Compound; Case; Functional; Remark; Isotropic ¹³C hyperfine coupling constant [MHz]; ¹³C anisotropic hyperfine parameter b (A∥ = a + 2b) [MHz]; Spin density integrated over the atom's Voronoi cell [electrons]; Ns↑ − Ns↓ in the atom's PAW sphere [electrons]; Np↑ − Np↓ in the atom's PAW sphere [electrons]
sapphire (alumina); C in an interstitial position, charge +1, spin 1/2, about C1 symmetry, nucleus: C with 2 O at 1.37 to 1.45 Å and 1 Al at 1.86 Å, part of the defect and with the most spin; HSE06; this charge is never the stable one; 153; 87.4; 0.724; 0.035; 0.438